Computed values

Q: What does r²SCAN+rVV10 shifted to the HSE06 gap give for C8H40N4O16P4 (space group P21/c)?
A: The direct absorption edge (α = 1 μm⁻¹) is 8.39 eV, the calculated onset–gap separation (E_onset − E_gap) is 0.58 eV, the direct absorption edge (α = 10 μm⁻¹) is 9.37 eV, the α at 589 nm (direct transitions only) is 0.00 per μm and the ideal PCE at 0.5 μm absorber thickness (direct transitions only) is 0.0 %.